formula, symmetry, theory, remark, formation energy referenced to the I-4m2 phases of Cd2ZnS2Te and Cd2ZnSe2Te [meV per atom]
orthorhombic Cd2ZnSeSTe, Imm2, LDA, doubtful: it includes the strain energy of another functional's geometry, 3.225